At the optB88-vdW//rev-vdW-DF2 level, the reaction HCOOH* → COOH* + H* on Ir(111) precovered with 3.1 acac per nm² (1.61 nm² cell, acac: acetylacetonate) (remark: the same calculation in rev-vdW-DF2 missed its lab check on clean surfaces' barriers; the layer has a lower arrangement that the search missed; counts from the reactant's rearranged layer; the top may be too high, as its layer is in a higher form than the reactant's; the search may have missed a lower arrangement of the layer; it binds differently on the clean surface; the clean surface's cell may differ in width) shows a ΔE_a,app (covered − clean), with gas-phase reference states of 0.23 eV.

At the RPBE ΔSCF on r2SCAN+rVV10 geometries level, a surface Co atom (bonded to H and 9 Co; level with the adsorbate-free surface's top heavy atom; one of 4 alike) beside the adsorbed product of the step H2 → H* + H* (H2 dissociates at a bond to H) on bare Co(0001) surface (adsorption density 1.19 nm⁻²) (remark: its calibration, in a metal, may not carry over; the product may have lower forms; about the mean of a spin-split line) shows a BE(Co 2p3/2) relative to the Fermi edge with single-line experimental calibration of 778.15 eV.

At the optB88-vdW//rev-vdW-DF2 level, Rh(CH₂CHCH₂)₃* on Rh(100) (remark: the same calculation in rev-vdW-DF2 missed its lab check; a bond is so stretched that an adsorbate may be little more than its pieces) shows a ΔE_ads (negative for stable adsorption) of -4.09 eV and a ΔE_f (vs. Rh(s), CH₄(g), H₂(g)) of 6.27 eV.

According to r²SCAN, substitutional Ge on the Si site at the C core of the basal 90° Shockley partial dislocation in SiC (P6₃mc, no. 186) (4H polytype, Burgers vector 1/3⟨1-100⟩, line along ⟨11-20⟩, glide plane (0001), core structure: glide set, with the single-period reconstruction, one defect per 12.3 Å of line) (remark: this method missed its lab check in Si) has a binding energy to the dislocation in charge state 0 (positive = attractive) of 0.26 eV.

According to r²SCAN, a substitutional B impurity at the Al site neighboring a substitutional Ca impurity at the Al site (BAl–CaAl) in wurtzite AlN (P6₃mc, no. 186) (in the q = -1 charge state) (remark: such values missed their lab check, which had only other elements) has an initial-state Al 2p core-level binding energy shift relative to the pristine crystal for an atom 2.5 Å from the defect center of -0.40 eV, an initial-state Al 2p core-level binding energy shift relative to the pristine crystal for an atom 2.6 Å from the defect center of -0.39 eV, an initial-state Al 2p core-level binding-energy shift relative to the perfect crystal, averaged over 2 atoms 3.0 Å from the defect center of -1.10 eV, an initial-state Al 2p core-level binding-energy shift relative to the perfect crystal, averaged over 2 atoms 3.8 Å from the defect center of -0.20 eV, an initial-state Al 2p core-level binding energy shift relative to the pristine crystal for an atom 4.2 Å from the defect center of -0.22 eV and an initial-state Al 2p core-level binding energy shift relative to the pristine crystal for an atom 4.4 Å from the defect center of -0.73 eV.

According to PBEsol ΔSCF on r2SCAN+rVV10 geometries, a C atom (in C8H26N4Zr; bonded to 3 H and N; one of 8 alike) of reacted Zr(NMe2)4 (turned into C8H26N4Zr (with H2 from the slab, on O)) on hydroxylated monoclinic HfO2(-111), with 2.3 terminal OH, 2.3 bridging OH and 2.3 H2O per nm² (coverage 0.76 per nm²) (remark: its lab check passed, but had no case like this; other products may be lower) has a C 1s core ionization energy (relative to the vacuum level of the surface with no adsorbate, calibrated using one experimental peak) of 290.99 eV.

According to HSE06//r2SCAN+rVV10, the removal of one surface atom as SiI4(g) on initially bare Si(111), with adatoms and rest atoms (2×2), after adsorbing 11.7 I per nm² (1.53 nm² cell) (remark: not checked against measurements; a rebuilt layer, which a real surface needn't reach; an upper bound) has an E_rem, lowest value among the sites found, any ligands sourced from the surface of 0.08 eV.

At the r²SCAN level, a Ga atom (bonded to 5 O; 2.58 Å from the defect) at an O vacancy holding two H (charge +2; as one H on metal and a hydroxyl; the missing O was bonded to 4 In; nearest metals In at 2.1 Å, In at 2.5 Å, In at 2.6 Å, In at 3.1 Å and In at 3.7 Å) in amorphous In-Ga-Zn oxide (In:Ga:Zn = 3:1:1) (remark: not checked against measurements; a learned potential made the glass; without the cell's charged background, about 0.2 eV higher per unit of positive charge; with the core hole its sign may differ) shows an initial-state chemical shift of the Ga 1s binding energy from its mean in the defect-free film of 0.06 eV and a ΔE_B(Ga 1s, initial state) with respect to the same site in the defect-free cell of -0.19 eV.

At the PBEsol on r2SCAN geometries level, a substitutional Zr impurity at the Si site (ZrSi) in TaSi₂ (P6₂22, no. 180) (remark: not checked against measurements) shows a Zr impurity formation energy, referenced to bulk Zr and bulk Si of 2.16 eV.

At the rev-vdW-DF2 level, SiI₃N(C(CH₃)(NCH₃))(CH₃)* → Me-amd* + SiI₃* on the Co/Si-terminated CoSi₂(110) surface (Me-amd: N,N'-dimethylacetamidinate) (remark: the saddle is mainly another motion than the bond's breaking; further bonds break past the saddle) shows a N–Si distance in the transition state, breaking bond of 1.76 angstrom, a TS imaginary mode frequency with a frozen slab (absolute value) of 53 1/cm, a net Bader charge of the adsorbate at the transition state of -0.11 e and an E_ZPE(TS) − E_ZPE(IS) of 0.03 eV.

According to harmonic transition-state theory on rev-vdW-DF2, the surface reaction Ru(CH₂CHCHCH₂)(CO)₃_ads → Ru(CH₂CHCHCH)(CO)₃_ads + H_ads on Ru(0001) with 10.1 × 10¹⁴ cm⁻² of preadsorbed H (simulation cell of 1.59 nm² in the surface plane) (remark: this method missed its lab check on clean surfaces' barriers; the search may have missed a lower arrangement of the layer; may be too fast, as any rise to the separated fragments isn't counted) has a log10 of the reactive sticking coefficient at 300 °C, neglecting site blocking by the layer of 0.0.

According to GGA-PBEsol, the band of the bend of OH bonded to Zr (mixed with the motion of the slab's own bonds; torsion of OH bonded to Si; one mode per cell) at the reacting site before the step Zr-O-H* + HfCl4 → Zr-O-HfCl3* + HCl (earlier: ZrCl4 binds at O-H and loses Cl as HCl, then H2O replaces the grafted group's Cl with OH, releasing HCl (three times)) on OH-terminated α-cristobalite SiO₂(101) with 4.9 single Si-OH groups per nm² (lateral cell size 1.6 nm²) (remark: not checked against measurements; less sure, as it couples to atoms that were held) has an out-of-plane IR intensity per cell of 1.2 km/mol.

At the LAK on r2SCAN geometries level, a Ga atom (bonded to 4 O; 3.82 Å from the defect) at an O vacancy holding one H (charge +1; as H on metal; the missing O was bonded to 2 Ga and 1 Zn; nearest metals Ga at 1.8 Å, Zn at 2.1 Å, Ga at 2.8 Å, Zn at 2.9 Å and Ga at 3.2 Å) in gallium zinc oxide (amorphous, 1 Ga per 1 Zn) (remark: such values missed their lab check; a learned potential made the glass) shows a nuclear quadrupole coupling constant C_Q of ⁷¹Ga of -13.1 MHz.

At the DFT-LDA level, ferroelectric orthorhombic HfO₂ (space group Pca21) with 3.12% of the anion sites occupied by N and 3.12% by F (polarization flipped uniformly in a stress-free Hf₃₂O₆₀N₂F₂ cell, Pbcm route with oxygen moving to the other side of the cation planes) (remark: the same calculation in r2SCAN+rVV10 missed its lab check; real films switch at far lower fields) shows a homogeneous-switching coercive field from the path's steepest slope, forward of 21.1 MV/cm and a theoretical intrinsic coercivity from the steepest slope of the polarization-reversal path, backward of 20.9 MV/cm.

According to r2SCAN with HSE06 band edges, interstitial Ta in rhombohedral LaAlO3 (R-3c) (remark: a lower state may be missing; spin-orbit coupling matters here, and is left out; less sure for a partly filled d or f shell; r2SCAN misplaces the host's 4f levels; a charge may not be stable; the host's gap may be too narrow) has an ε(+1/0) − E_v of 4.66 eV, an E_c − ε(+1/0) of 0.66 eV, an ε(0/-1) − E_v of 4.88 eV and an E_c − ε(0/-1) of 0.44 eV.

At the r²SCAN level, a self-supporting film (orientation (111), thickness 1.09 nm) of Al₂Sc (Fd-3m, no. 227) (slab of 9 atomic layers cleaved to leave Al 1.64 Å above the underlying Sc plane on each face) (remark: this method missed its lab check on elements' work functions) shows a workfunction ϕ of 4.36 eV.

At the r²SCAN level, a single Si vacancy in the near-interface region of SiO₂ on (111)-oriented Si (8.0 Å deep on the Si side of interface 1, 4 Si bonds at the site) (remark: one site in one model; the same calculation in HSE06 missed its lab check) shows an effective U for charge state +1 of 0.18 eV.

At the rev-vdW-DF2 level, an ordered monolayer of the sulfonic acid C12H26O3S (R-SO3H → RSO3* + H*, R = dodecyl, H* on a surface anion) on bare α-Al2O3(1-102) (2.74 molecules per nm², 2 per cell) shows a number of gauche torsions along the tails, N_g of 0 per cell, a mean number of surface anchoring bonds of 2 per molecule and a mean bonding distance between oxygen in the molecule and aluminum in the surface of 1.92 angstrom.

At the PBEsol with a finer k-mesh on r2SCAN+rVV10 geometries level, a short-circuited asymmetric capacitor of tetragonal PbTiO₃ (001) (P4mm) on SrRuO₃(001) with SrO termination, topped by Ag(001) (TiO₂-ended film 17 cation planes thick, cubic perovskite SrRuO₃ and fcc Ag in-plane matched to the film, abrupt single-domain, down-polarized state reached by spontaneous switching from up) (remark: the same calculation in HSE06 missed its lab check; the top electrode is strained by up to 5.0%; sensitive to the k-mesh; carriers spilled into the film in r2SCAN+rVV10, so barriers and fields reflect a pinned band edge, not the interface) shows an n-type Schottky barrier with polarisation pointing away from the interface of 0.85 eV, an n-type Schottky barrier with polarisation pointing towards the interface of -0.25 eV, a φ_Bp at the interface where P points from the electrode into the film of 0.78 eV and a hole Schottky barrier height with polarization pointing toward the interface of 1.88 eV.

At the r²SCAN level, an O vacancy with added H near the interface of monoclinic HfO2(001) on amorphous SiO2 (2.0 Å into the amorphous SiO2 from interface 1) (remark: one site in one model; the passivant doesn't stay bonded at the defect; includes a wider rearrangement of the stack; the same calculation in HSE06 missed its lab check) shows a Fermi level above the monoclinic HfO₂ VBM at which charge states +3 and +1 have equal formation energy of 1.96 eV.

At the DD-PBE0 on HSE06 geometries level, substitutional Mn (MnGe) in diamond-cubic Ge (at the measured lattice, charge -1, spin 2, about Cs symmetry, nucleus: Ge with 4 Ge at 2.43 to 2.45 Å, 4.04 Å from the atom with the most spin) shows a net unpaired spin inside the atomic Voronoi polyhedron of 0.008 electrons.

At the HSE06 on r2SCAN geometries level, an O atom (bonded to 3 Ga; 3.23 Å from the defect) at an O vacancy (charge +2; the missing O was bonded to 3 Ga; nearest metals Ga at 1.9 Å, Ga at 1.9 Å, Ga at 2.0 Å, Ga at 3.1 Å and Ga at 3.2 Å) in amorphous Ga2O3 (remark: such values missed their lab check; a learned potential made the glass) shows an oxygen-17 quadrupolar coupling C_Q of 5.80 MHz.

According to HSE06 on r2SCAN geometries, an O atom (bonded to 1 Ga and 3 Zn; 2.74 Å from the defect) at interstitial H (charge -1; as H on metal; nearest metals Zn at 1.6 Å, Zn at 1.8 Å, Zn at 2.7 Å, Zn at 3.0 Å and Ga at 3.1 Å) in amorphous In-Ga-Zn oxide (In:Ga:Zn = 1:1:4) (remark: such values missed their lab check; a learned potential made the glass; usually not the lowest form at this charge) has an oxygen-17 quadrupolar coupling C_Q of -2.91 MHz.

According to transition-state theory with Eckart tunneling on ωB97M-V//ωB97X-D3(BJ), the gas-phase reaction MoH2Cp2 + Si(NH2)(OSiH3)3 → MoH2(NH2)Cp + Si(OSiH3)3(cyclo[CHCHCHCHCH]) (second reactant: a molecular model of an amino group on oxide; surface modeled: silicon oxynitride) (remark: not checked against measurements; another of the model's groups binds in the highest saddle, which may lie too low; part of the path wasn't followed, so the barrier may be higher) has a base-10 logarithm of the limiting high-pressure rate constant k_∞ in cm³ molecule⁻¹ s⁻¹ at 100 °C of -50.9, a base-10 logarithm of the limiting high-pressure rate constant k_∞ in cm³ molecule⁻¹ s⁻¹ at 200 °C of -44.0, a base-10 logarithm of the limiting high-pressure rate constant k_∞ in cm³ molecule⁻¹ s⁻¹ at 300 °C of -39.4 and a base-10 logarithm of the limiting high-pressure rate constant k_∞ in cm³ molecule⁻¹ s⁻¹ at 400 °C of -36.2.

According to ωB97X-D3(BJ), the transition state of the gas-phase oxidative addition Ru(chd)(CO)2 + PH3 → RuH(PH2)(chd)(CO)2 (singlet path, step 2 of 2; chd: 1,3-cyclohexadiene) has a r(P–H) of the scissile bond of 2.05 angstrom, a P-H Mayer bond order (bond broken by the reaction) of 0.24, a r(Ru–P) for the bond made in the reaction of 2.45 angstrom, a Mayer bond index of the Ru-P bond that the reaction creates of 0.80, a r(Ru–H) for the bond made in the reaction of 1.61 angstrom and a Mayer bond index of the Ru-H bond that the reaction creates of 0.64.

At the PBEsol ΔSCF on r2SCAN+rVV10 geometries level, an O atom (bonded to Mo, and to La of the surface) of intact adsorbed MoO2Cl2 on La₂O₃(0001) (hexagonal, hydroxylated, 10.0 OH/nm²) (adsorption density 0.83 nm⁻²) (remark: not checked against measurements; one of several forms of this termination; the surface is metastable, as it has a lower form; partly dissociated, with a bond stretched by over 18%; a bond of the surface opens; a little less sure, as it converged slowly) shows an O 1s XPS chemical shift referenced to the O atom bonded to Mo in the free MoO₂Cl₂ molecule of -4.20 eV.

At the r2SCAN+rVV10 level, the originally adsorbate-free (001) facet of anatase TiO₂ after an uptake of 3.1 HF per nm² (lateral cell area of 1.28 nm²) (remark: a rebuilt layer, which a real surface needn't reach; from a provisional projection; the starting surface has a lower form) shows a back-bond strength as mean ICOHP before modification, O–Ti bonds that stay intact at surface O bonding to 1 added H of -7.91 eV and a mean ICOHP of the intact O–Ti back bonds after modification, for surface O bonded to 1 added H of -6.95 eV.

At the PW6B95-D3(BJ)//ωB97X-D3(BJ) level, the gas-phase ligand exchange Ir(hfac)(CO)2 + Zn(C2H5)2 → Ir(C2H5)(CO)2 + Zn(C2H5)(hfac) (hfac: hexafluoroacetylacetonate) (remark: not checked against measurements; DFT didn't confirm the whole path; part of the path wasn't followed, so the barrier may be higher) shows an enthalpy of the singlet transition state relative to the separated reactants at 298 K of 23.4 kJ mol⁻¹.

According to RPBE on rescaled r2SCAN geometries, a self-supporting film (orientation (001), thickness 0.71 nm) of TiSi₂ (Cmcm, no. 63) (4-atomic-layer-thick film) has a DOS at E_F of 0.525 states/(eV atom).

At the HSE level, Re on Ga's site in CuAu-I ordered InGaAs2 (P-4m2) (an ordered alloy, in its lowest form at each charge) (remark: not checked against measurements) shows an ε(+1/0) − E_v of 0.43 eV, a pressure coefficient of the energy separation from the VBM up to the (+1/0) level of -15 meV/GPa and a pressure coefficient of the (+1/0) transition level relative to the conduction band, as depth below the CBM of 119 meV/GPa.

According to r2SCAN + Landauer transport, the bcc-Mo Σ11[1-10](113) STGB with Ni impurities (Mo-site substitution, solute areal density 3.04 nm⁻²) (remark: this method missed its lab check on pure metals' clean boundaries; may not be converged) has a Δγ_GB (specific resistance change from the clean GB) of 0.194 fΩ m², a resistance-area product of 1.05 fΩ m², an average reflection probability R of 56.2 % and a Landauer–Büttiker conductance per unit area of 0.5345 ×10¹⁵ S/m².

According to LAK on r2SCAN geometries, a Zn atom (neighbours O at 1.93, 2.03, 2.09 and 2.09 Å; H at 1.74 Å; nearest metal Zn at 3.04 Å; 1.74 Å from the defect) at interstitial H (charge -1; as H on metal; nearest metals Zn at 1.7 Å, In at 1.8 Å, Zn at 2.7 Å, Zn at 2.8 Å and Zn at 3.0 Å) in amorphous multicomponent oxide with In, Ga and Zn cations in a mole ratio of 2:1:3 (remark: such values missed their lab check; a learned potential made the glass; usually not the lowest form at this charge; includes a lasting rearrangement of the glass) has a nuclear quadrupole coupling constant C_Q of ⁶⁷Zn of -8.4 MHz and an electric field gradient asymmetry parameter of 0.58.